DFT results

Crystal, Space group, System, Theory, Result, expt.
BiInSn2O8, "Immm, No. 71", "(001) facet, on: anion", r2SCAN, ΔE_H* (anion site) -2.53 eV, -
MnF2, I41/amd, -, r²SCAN+U, crystal density 3.48 g cm⁻³; ΔE vs. competing phases 38 meV per atom, "MnF2 (tetragonal, P42/mnm): density = 3980 kg/m³, or 3.98 g/cm³ (298 K)"
ordered Ba0.25Ca1.75N, "P21/m, No. 11", -, r²SCAN+rVV10, volume 23.9 Å³ per atom, -
InNbF8, "P1, No. 1", -, r²SCAN+rVV10, crystal density 4.07 g cm⁻³; ΔE vs. competing phases 36 meV per atom; cohesive energy 4.74 eV per atom, -
Ti5Ta2N8, P-1, -, PBEsol, volume 10.0 Å³ per atom, -
Cs2LiAlAs2, Pmma, -, optB86b-vdW, crystal density 3.95 g cm⁻³; ΔE vs. competing phases 156 meV per atom, -
CsNaLiAlO3, "Cc, No. 9", -, PBE0, net magnetization 0.00 μB per atom, -
MgGa3GeN5, "Cmc21, No. 36", -, r2SCAN, ε∞ (r2SCAN) 5.21, -
SbB4As3O16, "R3, No. 146", -, r2SCAN, crystal density 2.68 g cm⁻³; ΔE vs. competing phases 104 meV per atom; cohesive energy 5.13 eV per atom, -
Nd(OH)3, P63/m, -, r2SCAN, formation energy from the elements -2.08 eV per atom, "formation enthalpy = -1413 kJ/mol (hexagonal, 298 K)"
Y3BiO6, "R-3, No. 148", -, "r²SCAN, of the electrons alone, at long wavelengths", double refraction 0.081; refractive index (RI) 2.101, -
ordered Mg0.8Zn0.2O, "P-1, No. 2", -, r2SCAN, crystal density 4.30 g cm⁻³; ΔE vs. competing phases 18 meV per atom; cohesive energy 4.94 eV per atom, -
ordered Mg0.75Zn0.25O, "Pm-3m, No. 221", -, r2SCAN, crystal density 4.46 g cm⁻³; ΔE vs. competing phases 22 meV per atom; cohesive energy 4.86 eV per atom, -
Cs2HgSnS4, "P21/c, No. 14", -, r²SCAN+rVV10, volume 32.8 Å³ per atom, -
ordered AlSb0.5As0.5, "Pmn21, No. 31", (130) facet, r2SCAN, surface energy 0.61 J m⁻², -
Cs16Li16Co7O27(BO3)(O2), "P1, No. 1", -, r²SCAN+U, volume 16.6 Å³ per atom, -